Calculated properties

DFT (PBEsol) gives B-steps, running along a close-packed direction with triangular microfacets, on the (111) surface of cobalt disilicide (CoSi2) (fluorite structure, unreconstructed, terrace ending in a whole Si-Co-Si layer, one layer high, from the vicinal (221) surface with terraces 10.8 Å wide, second lowest-energy edge termination in PBEsol at midway chemical potentials, whose least coordinated atom is Si with 4 neighbours, with 1 more Si atom per period than the crystal and its terraces would have) (remark: the same calculation in r2SCAN+rVV10 missed its lab check) a step formation energy per period (chemical potentials midway between the pure elements' limits) of 1179 meV, a step formation energy per length (chemical potentials midway between the pure elements' limits) of 313.7 meV/Å, a step formation energy per period (Co-rich, at pure Co's chemical potential) of 1616 meV and a step formation energy per period (Si-rich, at pure Si's chemical potential) of 741 meV.